Computed values

Crystal & Symmetry & Case & Functional & Remark & Result \\
\hline
(001)-oriented AgAu surface & Pmma, #51 & film 5.0 angstroms in thickness & r2SCAN+rVV10+SOC & - & calculated band-gap energy 0.00 eV \\
Y4BSeS2 & Cmmm & - & r2SCAN+SOC & - & volume 21.6 Å³/atom \\
SnTi$_{3}$C & Pm-3m, #221 & - & MGGAC & - & density of states N(E) averaged over approximately E$_{F}$ ± 0.4 eV 1.133 states/eV per atom \\
AlPd$_{3}$Sr$_{2}$Si$_{4}$ & C222, #21 & Pt atom occupying a Pd lattice site (PtPd) (5-fold site), 1 out of 9 & HSE06 hybrid DFT & - & density of states N(E) averaged over approximately E$_{F}$ ± 0.4 eV 0.300 states/eV per atom \\
Sn$_{5}$Ge$_{5}$Si$_{2}$ & Pm, #6 & Sb atom occupying a Ge lattice site (SbGe) (next to 2 Ge and 2 Sn), 1 out of 10 & DFT (PBEsol) & doubtful & substitution energy E$_{sub}$ 0.37 eV \\
Ga$_{7}$PAs$_{6}$ & Cm, #8 & neutral missing Ga atom (VGa) (site 2 of 7), 28 atoms per supercell & r2SCAN meta-GGA & - & average displacement of first-nearest-neighbor atoms away from the defect site -0.128 angstrom; max. displacement of host atoms 0.222 angstrom \\
Sn$_{6}$Nb$_{6}$Ca & P6/mmm, #191 & - & r2SCAN meta-GGA & - & unit cell dimension a 5.789 angstrom; cell parameter along the c axis 9.721 angstrom \\
BaMg5Au2 & Immm & - & r2SCAN meta-GGA & - & unit cell dimension a 4.391 angstrom; lattice parameter b 8.234 angstrom; cell parameter along the c axis 10.90 angstrom; D$_{calc}$ 5.500 g cm⁻³; average nearest-neighbor distance 2.836 angstrom; smallest interatomic separation 2.689 angstrom \\
Hf5Fe4Zn & P4/mmm & (110) surface, 4.4 Å film & HSE06 hybrid DFT & - & calculated band-gap energy 0.00 eV \\
AgBSe$_{2}$ & - & neutral antisite Ag on the Se sublattice (AgSe) (3-fold site) in a sheet, 32 atoms per supercell & HSE06 hybrid DFT & - & calculated largest spacing between adjacent energy levels near the Fermi level 1.110 eV; calculated electronic gap between occupied and empty levels 0.864 eV; total magnetization of the cell 1 μB; highest spin magnetic moment among all atomic sites 0.138 μB \\
PtNiZr$_{4}$Ge$_{2}$Si$_{2}$ & Cm, #8 & - & HSE06 hybrid DFT & - & density of states N(E) averaged over approximately E$_{F}$ ± 0.4 eV 0.359 states/eV per atom \\
Ti6Ir7Al16 & Fm-3m & neutral Ir vacancy (site 2 of 2), 29-atom cell & optB86b-vdW & - & density of states N(E) averaged over approximately E$_{F}$ ± 0.4 eV 0.532 states/eV per atom \\
SrLaAgSe3 & Cmcm & neutral Se vacancy (5-fold site), 36-atom cell, from the pure elements & r2SCAN meta-GGA & - & formation energy E$_{f}$ 3.45 eV \\
SnGaCu & R-3m, #166 & - & r2SCAN meta-GGA & - & volume 19.0 Å³/atom \\
(110)-oriented Al$_{2}$NiRh surface & Fm-3m, #225 & film 4.1 angstroms in thickness & HSE03+SOC & - & WF 4.81 eV \\
In$_{2}$BaSb & P4mm, #99 & Sn atom occupying an In lattice site (SnIn), 1 out of 16 & DFT (PBEsol) & - & substitution energy E$_{sub}$ 0.12 eV \\